rVV10 gives InSbSe₃ (Cmc2₁, no. 36) a volume of 27.9 Å³/atom. PBEsol+U gives NaCuTiF₆ (P312, no. 149) a volume of 12.3 Å³/atom. DFT (r2SCAN) gives Pd4Au2Cu5 (C2/m) a volume of 13.9 Å³/atom. DFT-PBEsol gives Sr₃VPO₈ (R3m, no. 160) a volume of 13.2 Å³/atom.